Calculated properties

With r2SCAN+rVV10, we obtain for AlCl3 on fluorinated m-HfO2(001) (7.6 bridging F/nm²) (molecular adsorption, coverage 0.95 nm⁻²) (remark: one of several forms of this termination; the surface is metastable, as it has a lower form) a minimum Cl-Hf distance between adsorbate Cl and surface Hf of 2.75 Å, a minimum Al-O distance between adsorbate Al and surface O of 1.77 Å and a largest adsorption-induced change in Al-Cl bond length of 0.160 Å.